Computed values

Within r2SCAN, B5AlN4Sb2 (R3) is found to have a density of states within about 0.4 eV of the Fermi energy of 0.048 states/eV per atom.
Within r2SCAN+rVV10, C$_{4}$Cl$_{6}$ (#12) is found to have a calculated minimum direct energy gap of 4.607 eV.
Within HSE06+BSE, SbGaO$_{3}$ (#99) is found to have a refractive index at λ = 589 nm from the Bethe–Salpeter equation of 2.634.
ScBiS3 (R3c) (+2% biaxial strain in the (0001) plane) was studied in HSE06 (remark: doubtful), where its electron effective mass equals 0.62 m_e.
Within HSEsol, V$_{2}$Al (#140) is found to have a density of states within about 0.2 eV of the Fermi energy of 0.334 states/eV per atom, a spin polarisation in the vicinity of the Fermi level of 14.71 % and a largest local magnetic moment (spin contribution) of 0.491 Bohr magnetons.
SrPtAl (#198) (using the SrPtGa cell parameters) was studied in vdW-DF-cx, where its density of states within about 0.4 eV of the Fermi energy equals 0.505 states/eV per atom.
Within PET-OMat-S (machine-learned potential), Zr$_{2}$PtSi$_{2}$ (#71) is found to have a bulk modulus B of 151 GPa.
Within PET-OMAD-S (machine-learned potential), Sc$_{5}$Pt$_{4}$Li (#123) (-0.8% (001) biaxial strain) is found to have a ΔE vs. the undeformed cell of 0.949 meV per atom and an average in-plane stress (tensile positive) of -1.052 GPa.
K$_{2}$MnI$_{6}$ (#225) was studied in optB86b-vdW (remark: doubtful: it includes the strain energy of another functional's geometry), where its E$_{f}$ equals -1.15 eV/atom.
Within B3PW91, Hg$_{2}$MgSTe$_{2}$ (#119) (+1% (110) biaxial strain) is found to have a calculated minimum direct energy gap of 1.230 eV.
Within r2SCAN+D3(BJ), C$_{30}$H$_{15}$IN$_{9}$ (#1) (under an applied pressure of 2 GPa) (remark: doubtful: the cell isn't fully relaxed) is found to have a largest local magnetic moment (spin contribution) of 0.097 Bohr magnetons.
Within PBEsol, Ag$_{6}$InSn$_{2}$ (#12) (remark: doubtful) is found to have an atomic volume of 19.9 Å^3/atom.